First-principles data

Q: What does DFT-PBEsol give for alpha-Rh₂As?
A: The mean density of states in a window of roughly ±0.4 eV centred on EF is 0.385 states/eV per atom.